ScAgF<sub>4</sub> (space group P2<sub>1</sub>/c, No. 14) was studied in HSE06, where its average volume per atom equals 16 Å³/atom. Within r2SCAN+SOC, In<sub>3</sub>AlAs<sub>2</sub>Sb<sub>2</sub> (space group R3m, No. 160) is found to have a ΔH<sub>f</sub> of -0.3 eV per atom. Within PBEsol+SOC, Co<sub>8</sub>N(1 1 1) (space group Fm-3m, No. 225) (4.1 Å thick film) is found to have a vacuum work function of 5.3 eV. Within HSE06, Be replacing Ge in β-NaFeO2-type zinc germanium dinitride (sublattice concentration 1/8) (remark: doubtful: the run may have ended in a false, metastable or unconverged electronic or spin state) is found to have a calculated maximum bandgap in the neighbourhood of the Fermi energy of 3.096 eV and a calculated gap between the highest occupied and lowest unoccupied levels of 0.000 eV. When undoped ZnGeN2 (orthorhombic, Pna21) is measured, the band gap is 3.3 eV (direct). Within HSEsol, Sr<sub>2</sub>SnS<sub>3</sub>(0 0 1) (space group C2/c, No. 15) (7.9 Å thick film) is found to have a calculated VBM–CBM gap of 2.7 eV. V<sub>2</sub>Pt<sub>2</sub>S<sub>3</sub>Se<sub>5</sub> (space group P1, No. 1) was studied in rVV10 (remark: doubtful: the moment doesn't fit the electron count, so bands are partly filled on this k-mesh), where its N(E) within ~0.4 eV of E<sub>F</sub> equals 0.447 states/eV per atom, its spin polarisation in the vicinity of the Fermi level equals 53.59 % and its largest on-site spin moment equals 0.996 μB. Mg replacing Zn in antiperovskite Ni<sub>3</sub>ZnC (sublattice concentration 1/8) was studied in HSE06, where its N(E) within ~0.4 eV of E<sub>F</sub> equals 0.435 states/eV per atom. Within PET-OMat-S (machine-learned potential), Pt<sub>4</sub>Pd<sub>5</sub>Zn<sub>4</sub>(1 1 0) (space group I4/m, No. 87) (6.8 Å thick film) is found to have a surface energy per unit area of 1.5 J/m^2. FeRuPd6Ni4 (space group C2/m) was studied in BLYP, where its N(E) within ~0.4 eV of E<sub>F</sub> equals 1.260 states/eV per atom, its spin polarisation in the vicinity of the Fermi level equals -38.21 % and its largest on-site spin moment equals 3.163 μB. Within HSE06, Ca<sub>9</sub>Ag<sub>18</sub>Cd<sub>2</sub>Ga<sub>16</sub> (space group I4mm, No. 107) (close dopant pair) is found to have a N(E) within ~0.4 eV of E<sub>F</sub> of 0.422 states/eV per atom. Within PBEsol, a neutral I interstitial in RbZnI3 (space group C2/m) (30-atom cell) is found to have a calculated maximum bandgap in the neighbourhood of the Fermi energy of 1.915 eV and a calculated gap between the highest occupied and lowest unoccupied levels of 0.413 eV. The (11-20) surface of CdHgO2 (space group R-3m) (3.5 Å film) was studied in LDA, where its IP equals 5.9 eV. Ti<sub>2</sub>Mo<sub>3</sub> (space group R-3m, No. 166) was studied in HSE06, where its calculated VBM–CBM gap equals 0.0 eV. Ni<sub>2</sub>AgCuAl<sub>6</sub> (space group P3m1, No. 156) was studied in PBEsol, where its softest optical mode frequency at q = 0 (negative if unstable) equals 85.76 1/cm. Within TM, a neutral Pd interstitial in PdNi3Se6 (space group R3) (30-atom cell) is found to have a N(E) within ~0.4 eV of E<sub>F</sub> of 0.595 states/eV per atom. Within LDA, the (100) surface of AgAl3 (space group P4/nmm) (7.2 Å film) (remark: doubtful: it includes the strain energy of another functional's geometry) is found to have a surface energy per unit area of 1.1 J/m^2.